crystal  space group  system  method  remark  result
rock-salt lanthanum monoxide  #225  -  isotropic Eliashberg theory in r²SCAN  -  Tc obtained from the isotropic Eliashberg equations with the r²SCAN functional 12.5 K
Ti3Se4S2  P-3m1  -  PBEsol  -  formation energy from the elements -1.2 eV per atom
Li2MgGa  F-43m  -  PBEsol  -  minimum eigenvalue of the electron-phonon resistivity tensor ρe-ph at 300 K 9.19 μΩ-cm; electrical resistivity anisotropy ratio (max/min) 1.00; resistivity due to phonon scattering at 77 K, calculated with Ziman's formula 1.32 μΩ-cm; phonon-limited TCR at 300 K 0.38 % per K; τ_Drude(300 K) 13.3 fs; Drude plasma frequency ωp from PBEsol 6.32 eV
MgBCH  #29  -  r²SCAN  -  computed minimum direct energy gap 1.73 eV
RbNaMg2F6  #146  -  PBEsol  -  static dielectric constant 11
PbLa2S4  #81  -  r²SCAN  -  electronic contribution to the dielectric constant 8.57
potassium thioantimonate  #160  -  r²SCAN  -  computed minimum direct energy gap 2.73 eV
sodium digermanate  #14  temperature: 300  r²SCAN  -  lattice thermal conductivity κL in the c direction at 300 K from the phonon BTE with the r2SCAN functional 1.63 W m-1 K-1
Ba2SrUO6  #148  -  derived from HSE06 and from the Bethe-Salpeter equation (on r²SCAN's bands)  -  lowest singlet exciton energy (minimum HSE06 direct gap minus exciton binding energy) 2.57 eV
cubic perovskite CaPdH3  -  -  r²SCAN  -  density 4.91 g/cc; energy above the convex hull of competing phases -43 meV per atom; D(EF) 0.12 per eV per atom
Li3SrCuN2  Imma  temperature: 300  r²SCAN  -  largest principal value of the r2SCAN BTE lattice thermal conductivity tensor at 300 K 12.96 W m-1 K-1; κL (avg., isotopically pure, 300 K, r2SCAN-BTE) 7.99 W m-1 K-1; 4-phonon to total scattering rate ratio for heat-carrying modes (phonon BTE, r2SCAN, 300 K) 16 %; Λ at κ_cum/κL = 0.5 (r2SCAN phonon BTE, 300 K) 13.3 nm
Cs2KLaCl6  #225  -  r²SCAN+rVV10  -  computed Eg 5.6 eV
silicon diiodide  #62  -  an independent-particle absorption spectrum (r²SCAN, shifted to HSE06's gap)  by direct transitions alone, 0.08 eV above the indirect gap  photon energy at which the absorption coefficient reaches 1 μm⁻¹ 1.82 eV
PbCr2Se4  P2/m  -  r²SCAN  -  volume 24 Å³ per atom
Sr3(BO3)P  #194  -  r²SCAN  -  formation energy from the elements -2.6 eV per atom
AlHS2  #33  -  time-dependent LDA  -  main EELS peak energy (TDDFT) 18.4 eV